Computed values

compound  case  method  remark  initial-state energy (molecule next to the bond) referenced to the free gas and the bare glass [eV]
Si30C10O55H30 model of organosilicate glass (SiCOH) with a methyl-to-silicon ratio of 1:3  reaction Si-CH3 + CH3OH → Si-OCH3 + CH4 of one molecule with one Si-CH3 bond, scissile bond of 1.83 Å chosen to give a low-energy product, attacked Si center bearing 3 O and 1 C, departing C bearing 3 H and 1 Si, angled 110°, 111° and 112° from that bond  rev-vdW-DF2 on r2SCAN+rVV10 geometries  not checked against measurements; the glass is a bond-switching model  -0.37
H12Si108 model of a-Si:H with 10% H  reaction Si-H + CH3OH → Si-OCH3 + H2 of one molecule with one Si-H bond, d(Si–H) = 1.5 Å, site selected for a low-lying TS, Si attacked (Si–H 1.50 Å, Si–Si 2.32, 2.36, 2.37 Å), H leaving (bonded to 1 Si)  r2SCAN on r2SCAN+rVV10 geometries  not checked against measurements; a learned potential made the glass; other bonds change too; some cells of the glass have a lower form  0.10
amorphous Si42C10O64 cell representing H-free SiOC with 9 at.% C  reaction Si-O + HBr → Si-Br + H-O of one molecule with one Si-O bond, one typical bond, r = 1.67 Å, θ(Si–O–Si) = 131°, nearest neighbors of attacked Si: 3 O and 1 C, of leaving O: 2 Si  r2SCAN+rVV10  not checked against measurements; the glass is a bond-switching model  -0.54
hydrogenated amorphous carbon with 36 atomic percent hydrogen (simulated as C96H54)  reaction C-C + HBr → C-Br + H-C of one molecule with one C-C bond, at one 1.58 Å bond picked for a low transition state, with the attacked C bonded to 1 H and 2 C, and the leaving C to 4 C at angles of 91°, 113° and 133° to the bond  r2SCAN on r2SCAN+rVV10 geometries  not checked against measurements; the glass is a bond-switching model  -0.17
hydrogenated amorphous silicon carbide (a-SiC:H, 42 at.% H, Si40C44H60 cell)  reaction Si-Si + HBr → Si-Br + H-Si of one molecule with one Si-Si bond, single representative site, bond length 2.31 Å, nearest neighbors 1 H, 2 C and 1 Si for the attacked Si and 2 C and 2 Si for the leaving Si, whose other bonds lie at 103°, 113° and 114° to the breaking bond  r2SCAN on r2SCAN+rVV10 geometries  not checked against measurements; the glass is a bond-switching model  0.70
non-crystalline SiOCN with 11 atom % H (represented by Si40O40N18C10H14)  reaction Si-N + H2S → Si-SH + H-N of one molecule with one Si-N bond, one typical 1.74 Å bond, attacked Si coordination: 3 O + 1 N, leaving N coordination: 1 H + 2 Si, angles to the bond at that N: 107°, 139°  r2SCAN+rVV10  not checked against measurements; the glass is a bond-switching model  -0.43
InGaZnO4 (amorphous)  reaction In-O + NH3 → In-NH2 + H-O of one molecule with one In-O bond, reaction at one typical 2.14 Å bond, where the attacked In has 6 O ligands and the departing O binds 1 Ga and 2 In at 120° and 131° to that bond  rev-vdW-DF2 on r2SCAN+rVV10 geometries  not checked against measurements; a learned potential made the glass; other bonds change too; the search is unsure in glasses with a metal  1.91
GeSe2 (amorphous)  reaction Se-Se + H2 → Se-H + H-Se of one molecule with one Se-Se bond, typical single bond, r = 2.35 Å, attacked Se (1 Se, 1 Ge), leaving Se (1 Se, 1 Ge, 94° to the bond)  r2SCAN on r2SCAN+rVV10 geometries  not checked against measurements; a learned potential made the glass  -0.03
Nb2O5 (amorphous)  reaction Nb-O + H2S → Nb-SH + H-O of one molecule with one Nb-O bond, a single typical 2.01 Å bond between the attacked Nb (bound to 5 O) and the leaving O (bound to 2 Nb, bond angle 141°)  rev-vdW-DF2 on r2SCAN+rVV10 geometries  not checked against measurements; a learned potential made the glass; other bonds change too; the search is unsure in glasses with a metal  0.03
LaAlO3 (amorphous)  reaction La-O + CH3OH → La-OCH3 + H-O of one molecule with one La-O bond, reaction at one typical 2.64 Å bond, where the attacked La has 7 O ligands and the departing O binds 2 Al and 1 La at 92° and 113° to that bond  PBE0-D3(BJ) on r2SCAN+rVV10 geometries  not checked against measurements; a learned potential made the glass; other bonds change too; the search is unsure in glasses with a metal  1.63
Zr2Al2O7 (amorphous)  reaction Zr-O + NH3 → Zr-NH2 + H-O of one molecule with one Zr-O bond, d(Zr–O) = 2.03 Å, site selected for a low-lying TS and product, Zr attacked (7 O neighbours), O leaving (1 Al + 2 Zr, at 104° and 129° to the bond)  r2SCAN on r2SCAN+rVV10 geometries  not checked against measurements; a learned potential made the glass; other bonds change too; the search is unsure in glasses with a metal  0.01